compound; symmetry; system; method; result
monoclinic ZrO2; No. 14; (Ga_Zr + N_O) complex; hybrid DFT (HSE06); "pair binding energy (Ga_Zr (q = -1) + N_O (q = +5) → (Ga_Zr-N_O) (q = +4), isolated defects minus complex) 2.66 eV; pair binding energy (Ga_Zr (q = -1) + N_O (q = +4) → (Ga_Zr-N_O) (q = +3), isolated defects minus complex) 2.63 eV; pair binding energy (Ga_Zr (q = -1) + N_O (q = -1) → (Ga_Zr-N_O) (q = -2), isolated defects minus complex) -0.05 eV"
Ag2Ga2Te3Se; No. 5; V_Ag, growth conditions most conducive to defect formation; r2SCAN+rVV10 with HSE06 band edges; midgap formation energy 0.02 eV